Simulation summary

With HISS, we obtain for N_O in a-InGaZnO4 (cooling rate 3 K/ps) (at an O site originally bonded to Ga at 1.85 Å, Zn at 1.97 Å, Zn at 2.14 Å, In at 2.21 Å) (remark: a learned potential made the glass; not checked against measurements, and a related check on crystals missed; a single hole may be bound too weakly; one site in one model; includes a lasting rearrangement of the glass) a (0/+) CTL below the CBM of 1.68 eV and a (0/+) CTL above the VBM of 1.78 eV.